First-principles data

formula, symmetry, system, theory, remark, mean electron mass [electron masses]
Pb7S3Se4, "C2/m, #12", -, DFT-LDA, doubtful: the gap is so narrow that the bands may be inverted, 0.11
ZnBeTe2, "I-42d, #122", -, TM, -, 0.35
HfSeH2, "R-3m, #166", "2D form, number of layers: 1", TASK, -, 1.05
In5GaTeSe5, Cm, "sheet, 1 layer", r2SCAN+D3(BJ), -, 0.19